Computed values

| Compound | Space group | Case | Method | Surface energy [J/m²] |
|---|---|---|---|---|
| (11-20)-oriented ZnGa4As4S surface | R3m | 4.0 Å thick film | hybrid DFT (HSE06) | 0.48 |